## perovskite KTaO3 with 1 Na for K in 8 formula units, stress-free, space group Pm-3m, pseudocubic axes a ≤ b ≤ c
PBEsol results
remark: the same calculation in r2SCAN+rVV10 missed its lab check; the soft mode is very sensitive to the pseudopotentials
soft TO mode frequency for E ∥ a: 66 cm^-1
polar soft-mode frequency ωSM along b: 66 cm^-1
soft-mode frequency along the c axis: 66 cm^-1
proportion of the ionic dielectric response along a arising from the soft phonon: 0.91
fraction of the b-axis ionic permittivity due to the soft mode: 0.91
relative weight of the soft mode in the phonon part of the permittivity (E ∥ c): 0.91

## perovskite SrHfO3 with 1 W substituting for Hf and 1 Sr vacancy per 8 formula units, lowest-energy config. found, stress = 0, SG P1, pseudocubic a ≤ b ≤ c
PBEsol results
remark: the same calculation in r2SCAN+rVV10 missed its lab check; the cell is polar, so this may be a frozen ferroelectric's response
soft TO mode frequency for E ∥ a: 63 cm^-1
polar soft-mode frequency ωSM along b: 210 cm^-1
soft-mode frequency along the c axis: 96 cm^-1
proportion of the ionic dielectric response along a arising from the soft phonon: 0.11
fraction of the b-axis ionic permittivity due to the soft mode: 0.10
relative weight of the soft mode in the phonon part of the permittivity (E ∥ c): 0.07

## rutile TiO2 supercell (16 formula units) with 2 Y and 1 Mo substituting for Ti atoms, lowest-energy config. found, stress = 0, SG P1, ideal rutile axes, a ≤ b
r²SCAN+rVV10 results
remark: this method missed its lab check; the rutile cell is partly reconstructed; the rutile cell can't hold a distortion that may lower it; the cell is polar, so this may be a frozen ferroelectric's response; undoped rutile TiO2 comes out much too soft
soft TO mode frequency for E ∥ a: 51 cm^-1
polar soft-mode frequency ωSM along b: 51 cm^-1
soft-mode frequency along the c axis: 51 cm^-1
proportion of the ionic dielectric response along a arising from the soft phonon: 0.25
fraction of the b-axis ionic permittivity due to the soft mode: 0.12
relative weight of the soft mode in the phonon part of the permittivity (E ∥ c): 0.20

## BaTiO3/CaTiO3 superlattice (perovskite structure, (110) orientation), 1 and 1 cation planes in turn, stress-free, space group Amm2, pseudocubic axes a ≤ b
r²SCAN+rVV10 results
remark: this method missed its lab check; functionals give different forms of the perovskite cell; the cell is polar, so this may be a frozen ferroelectric's response
soft TO mode frequency for E ∥ a: 222 cm^-1
polar soft-mode frequency ωSM along b: 199 cm^-1
soft-mode frequency along the c axis: 228 cm^-1
proportion of the ionic dielectric response along a arising from the soft phonon: 0.47
fraction of the b-axis ionic permittivity due to the soft mode: 0.56
relative weight of the soft mode in the phonon part of the permittivity (E ∥ c): 0.78

## perovskite BaTiO3 supercell of 8 formula units with 1 Ti replaced by Sc and another 1 by Nb, stress-free monoclinic Cm phase, most stable ordering found, pseudocubic frame with a ≤ b ≤ c
PBEsol results
remark: the same calculation in r2SCAN+rVV10 missed its lab check; the cell is polar, so this may be a frozen ferroelectric's response
soft TO mode frequency for E ∥ a: 112 cm^-1
polar soft-mode frequency ωSM along b: 112 cm^-1
soft-mode frequency along the c axis: 150 cm^-1
proportion of the ionic dielectric response along a arising from the soft phonon: 0.13
fraction of the b-axis ionic permittivity due to the soft mode: 0.13
relative weight of the soft mode in the phonon part of the permittivity (E ∥ c): 0.14

## perovskite BaTiO3 supercell of 8 formula units with 1 Ti replaced by Mg and another 1 by W, stress-free monoclinic Cm phase, most stable ordering found, pseudocubic frame with a ≤ b ≤ c
PBEsol results
remark: the same calculation in r2SCAN+rVV10 missed its lab check; the cell is polar, so this may be a frozen ferroelectric's response
soft TO mode frequency for E ∥ a: 85 cm^-1
polar soft-mode frequency ωSM along b: 85 cm^-1
soft-mode frequency along the c axis: 132 cm^-1
proportion of the ionic dielectric response along a arising from the soft phonon: 0.22
fraction of the b-axis ionic permittivity due to the soft mode: 0.22
relative weight of the soft mode in the phonon part of the permittivity (E ∥ c): 0.14

## rock-salt MgO with 1 Ti for Mg and 2 Li for Mg in 16 formula units, lowest arrangement found, stress-free, space group I4/mmm, pseudocubic axes a ≤ b ≤ c
r²SCAN+rVV10 results
remark: this method missed its lab check
soft TO mode frequency for E ∥ a: 263 cm^-1
polar soft-mode frequency ωSM along b: 276 cm^-1
soft-mode frequency along the c axis: 276 cm^-1
proportion of the ionic dielectric response along a arising from the soft phonon: 0.13
fraction of the b-axis ionic permittivity due to the soft mode: 0.12
relative weight of the soft mode in the phonon part of the permittivity (E ∥ c): 0.12

## a (111) superlattice of perovskite SrTiO3 and CaZrO3, 2 and 2 cation planes in turn, stress-free, space group R3, pseudocubic axes a ≤ b ≤ c
r²SCAN+rVV10 results
remark: this method missed its lab check; the cell is polar, so this may be a frozen ferroelectric's response; omits the quantum motion that keeps real SrTiO3 non-polar
soft TO mode frequency for E ∥ a: 192 cm^-1
soft-mode frequency along the c axis: 192 cm^-1
proportion of the ionic dielectric response along a arising from the soft phonon: 0.13
relative weight of the soft mode in the phonon part of the permittivity (E ∥ c): 0.13